Calculated properties

Calculations on the (101) surface of VWSn in I4/mmm (6.2 Å film) with HISS yield a DOS within ~0.2 eV of E<sub>F</sub> of 0.582 states/eV per atom.

With mBEEF, we obtain for the (100) surface of LuCuAs2 in P4/nmm (5.7 Å film) a calculated band gap of 0.0 eV.

Calculations on a sheet of IrSF in P3m1 (1 layer) with r²SCAN+D3(BJ) yield a calculated band gap of 2.2 eV.

With rVV10, we obtain for a freestanding sheet of ZrTi<sub>2</sub>Sn<sub>2</sub>S<sub>10</sub> in C2/m, No. 12 (thickness 1 layer) a m<sub>e</sub>* of 0.71 m0.

Calculations on YbCdSn(10-10) in P-62m, No. 189 (thickness t = 19.4 Å) with mBEEF yield an E<sub>vac</sub> − E<sub>F</sub> of 3.6 eV.

Calculations on Sc<sub>4</sub>AsTe<sub>4</sub> in C2/m, No. 12 with PET-OMat-S (machine-learned potential) yield a wavenumber of the lowest-lying optical phonon at the Brillouin zone centre (negative if imaginary) of 63.24 cm⁻¹.

With DFT (PBEsol), we obtain for a neutral Pd-on-Au antisite (Pd<sub>Au</sub>) in Pd<sub>5</sub>Au<sub>2</sub>Cu in I4/mmm, No. 139 (32 atoms per supercell, pure elements as reference) a formation energy of 0.3 eV.

With hybrid DFT (HSE06), we obtain for a freestanding sheet of MnGeCl<sub>4</sub> in C2/m, No. 12 (2 ML) an electron affinity (EA) of 3.3 eV.

With HSE12s, we obtain for Al substituting for Pt in PtMn in P4/mmm (1 in 16) a M<sub>tot</sub> per cell of 0.000 μB.

Calculations on NbTeSeI<sub>2</sub> in C2/m, No. 12 with MACE-MPA-0+D3(BJ) (machine-learned potential) yield a ΔH<sub>f</sub> of -0.7 eV per atom.

With DFT (PBEsol), we obtain for TiMnCoGe(110) in F-43m, No. 216 (thickness t = 6.1 Å) a nearest-neighbor distance averaged over all atoms of 2.428 angstrom, a height difference between the highest and lowest nuclei in the film of 4.269 angstrom and a separation of the closest pair of atoms of 2.360 angstrom.

Calculations on Ti<sub>4</sub>In in Immm, No. 71 with hybrid DFT (HSE06) (remark: doubtful: it includes the strain energy of another functional's geometry) yield a ΔH<sub>f</sub> of -0.1 eV per atom.